First-principles data

formula, symmetry, functional, remark, alloy formation enthalpy from the Pm parent compounds Ni8GeSi3 and Pt8GeSi3 [meV per atom]
GeNi7PtSi3, "Pm, monoclinic", DFT (PBE), doubtful: the cell and its end members may not have kept one structure, 2.310